[r²SCAN ΔSCF] low-density amorphous InGaZnO4 (4.75 g/cm³), Ga atom (neighbours O at 1.82, 1.83, 1.84 and 1.88 Å; nearest metal Ga at 2.88 Å), quenched, defect-free, sample ID 1 (remark: not checked against measurements; a learned potential made the glass): core-level Ga 2p binding-energy shift (relative to its element's mean in the defect-free film) = -0.30 eV